When the (010) facet of Sc<sub>2</sub>WBiO<sub>8</sub> (space group Cmmm) (10.3 Å film) is calculated with r2SCAN+rVV10, the surface energy per unit area is 0.85 J m-2. We ran r²SCAN on the (100) surface of ScSnTe (space group P4/nmm) (10.1 Å film) and found that its surface energy per unit area is 0.80 J m-2. When the (110) facet of Ta<sub>3</sub>Ni<sub>2</sub> (space group I4/mmm) (4.5 Å film) is calculated with SevenNet-0 (machine-learned potential), the surface energy per unit area is 2.02 J m-2. We ran MS0 on the (100) facet of Ti<sub>3</sub>Ge<sub>2</sub> (space group P4/mbm) (13.5 Å film) (remark: doubtful: it includes the strain energy of another functional's geometry) and found that its surface energy per unit area is 2.41 J m-2. When the (110) surface of Zr3PtN (space group Cmcm) (6.4 Å film) is calculated with HSE06 (remark: doubtful: it includes the strain energy of another functional's geometry), the surface energy per unit area is 2.08 J m-2. We ran HSEsol on the (10-10) facet of C14 Laves phase LuRe<sub>2</sub> (13.8 Å film) (remark: doubtful: it includes the strain energy of another functional's geometry) and found that its surface energy per unit area is 2.62 J m-2. When the (11-20) facet of LiBa<sub>2</sub>CuP<sub>2</sub> (space group P-6m2) (10.7 Å film) is calculated with SevenNet-l3i5 (machine-learned potential), the surface energy per unit area is 0.60 J m-2. We ran PET-OMat-S (machine-learned potential) on the (100) facet of ZrCuSiP (space group P4/nmm) (7.1 Å film) and found that its surface energy per unit area is 1.73 J m-2. We ran PBEsol on the (010) facet of CaPdGe (space group P2<sub>1</sub>/c) (8.6 Å film) and found that its surface energy per unit area is 1.15 J m-2. We ran vdW-DF-cx on the (101) facet of Ba<sub>3</sub>Cu<sub>2</sub>O<sub>6</sub> (space group I4/mmm) (7.7 Å film) (remark: doubtful: it includes the strain energy of another functional's geometry) and found that its surface energy per unit area is 0.97 J m-2. When the (100) facet of RbLiBr<sub>2</sub> (space group Immm) (10.7 Å film) is calculated with PBEsol+D3(BJ) (remark: doubtful: it includes the strain energy of another functional's geometry), the surface energy per unit area is 0.36 J m-2. When the (001) facet of MnFeGe (space group Pnma) (11.2 Å film) is calculated with HISS (remark: doubtful: it includes the strain energy of another functional's geometry), the surface energy per unit area is 1.18 J m-2. When the (100) facet of BeHg<sub>3</sub>Te<sub>4</sub> (space group I-42m) (9.4 Å film) is calculated with PET-OMAD-S (machine-learned potential), the surface energy per unit area is 0.44 J m-2. When the (110) surface of PuSb (space group Fm-3m) (10.9 Å film) is calculated with MACE-MPA-0 (machine-learned potential), the surface energy per unit area is 0.99 J m-2. When the (101) facet of NiCu<sub>4</sub>Al<sub>5</sub> (space group P4/mmm) (11.6 Å film) is calculated with r²SCAN, the surface energy per unit area is 1.60 J m-2. We ran revTPSS on the (11-20) facet of FrCrSe<sub>2</sub> (space group R3m) (5.8 Å film) (remark: doubtful: it includes the strain energy of another functional's geometry) and found that its surface energy per unit area is 0.34 J m-2. When the (100) facet of SrIrBN (space group P4/nmm) (13.1 Å film) is calculated with optB88-vdW (remark: doubtful: it includes the strain energy of another functional's geometry), the surface energy per unit area is 1.82 J m-2. We ran PBEsol on the (010) facet of Pt<sub>5</sub>Ni (space group Cmmm) (5.8 Å film) and found that its surface energy per unit area is 2.10 J m-2. When the (001) facet of FeZn<sub>2</sub> (space group Cmcm) (12.6 Å film) is calculated with r²SCAN, the surface energy per unit area is 1.38 J m-2. We ran vdW-DF2 on the (11-20) facet of RbNaHg<sub>2</sub>Br<sub>6</sub> (space group R-3) (14.2 Å film) (remark: doubtful: it includes the strain energy of another functional's geometry) and found that its surface energy per unit area is 0.09 J m-2. When the (010) facet of Nb<sub>5</sub>V (space group C2/m) (20.4 Å film) is calculated with HSE12s (remark: doubtful: it includes the strain energy of another functional's geometry), the surface energy per unit area is 2.14 J m-2. We ran PBEsol on the (10-10) facet of Ag<sub>5</sub>Cu<sub>4</sub> (space group P31m) (4.1 Å film) and found that its surface energy per unit area is 1.33 J m-2. We ran HISS on the (010) surface of Ba3LaS4 (space group P2/c) (8.7 Å film) (remark: doubtful: it includes the strain energy of another functional's geometry) and found that its surface energy per unit area is 0.69 J m-2. We ran PET-MAD-S 1.6 (machine-learned potential) on the (010) surface of ZrRhGe (space group Pnma) (8.0 Å film) and found that its surface energy per unit area is 2.23 J m-2. When the (110) facet of TaWSi<sub>4</sub> (space group P4/mmm) (4.6 Å film) is calculated with r2SCAN+SOC, the surface energy per unit area is 2.25 J m-2. We ran HSE06 on the (100) surface of HfZrMo (space group I4mm) (6.7 Å film) (remark: doubtful: it includes the strain energy of another functional's geometry) and found that its surface energy per unit area is 2.06 J m-2. We ran PET-OMat-S (machine-learned potential) on the (100) surface of Li4OBr2 (space group I4/mmm) (5.8 Å film) and found that its surface energy per unit area is 0.36 J m-2. We ran PET-OMat-S (machine-learned potential) on the (001) facet of Pd<sub>4</sub>Ag<sub>3</sub> (space group I4/mmm) (14.0 Å film) and found that its surface energy per unit area is 0.87 J m-2. We ran LDA on the (10-10) facet of CoAl<sub>5</sub> (space group P-3m1) (9.7 Å film) (remark: doubtful: it includes the strain energy of another functional's geometry) and found that its surface energy per unit area is 1.29 J m-2. We ran PET-MAD-S 1.6+D3(BJ) (machine-learned potential) on the (11-20) facet of B<sub>4</sub>P<sub>3</sub>As (space group P3m1) (6.5 Å film) and found that its surface energy per unit area is 1.93 J m-2. We ran MACE-MPA-0 (machine-learned potential) on the (010) facet of NbVO<sub>5</sub> (space group P2<sub>1</sub>/m) (5.5 Å film) and found that its surface energy per unit area is 0.47 J m-2. We ran GAM on the (100) facet of K<sub>2</sub>CaBr<sub>4</sub> (space group C2/m) (18.3 Å film) (remark: doubtful: it includes the strain energy of another functional's geometry) and found that its surface energy per unit area is 0.16 J m-2.